Computed values

FeCoPt (#107), (110) facet, 3.8 Å thick film by HSE06 hybrid DFT (remark: doubtful: the cells may be in different spin or electronic states, so their differences needn't come from the stated change) => vacuum work function 4.56 eV
purple plague (AuAl2) (Fm-3m), Sn substituting for Al, 1 in 16 by HSE06 hybrid DFT => electronic density of states near the Fermi level (within about 0.4 eV) 0.235 states/eV per atom
MgCo$_{6}$GaC$_{2}$ (#225), neutral missing Ga atom (VGa), 40-atom simulation cell by r2SCAN meta-GGA => electronic density of states near the Fermi level (within about 0.4 eV) 0.569 states/eV per atom, spin polarization near E$_{F}$ -13.98 %, M$_{tot}$ per cell 16.17 μ_B, maximum local spin moment 1.121 μ_B
AsSCl (#156) by DFT-LDA => conduction-band effective mass 0.48 mₑ
SrMg$_{3}$Cu$_{8}$ (#156), Ni at the Cu position (NiCu) (next to 6 Cu, 3 Mg and 3 Sr), 1 in every 24 substituted by r2SCAN meta-GGA => lattice parameter a 5.018 angstrom, lattice constant c 8.384 angstrom, avg. dopant–NN distance (12 neighbors) 2.785 angstrom, atomic volume change ΔΩ/Ω$_{0}$ -0.502 %
Ba5Pd2Au (Fmmm), neutral Au vacancy, 32-atom cell, from the pure elements by DFT (PBEsol) (remark: doubtful: it relaxed to a cell whose proportions differ from the given one's by over 8%) => ΔE$_{f}$ 1.72 eV
RuCoNi$_{2}$Si$_{8}$ (#139), neutral missing Si atom (VSi) (site 1 of 2), 24-atom supercell, referenced to the pure elements by DFT (PBEsol) (remark: doubtful: it relaxed to a cell whose proportions differ from the given one's by over 8%) => ΔE$_{f}$ 2.08 eV
BaIn$_{2}$O$_{4}$ (#11), Ga at the In position (GaIn) (site 1 of 2), 1 in every 8 substituted by WC (remark: doubtful: it includes the strain energy of another functional's geometry) => energy of substitution -0.25 eV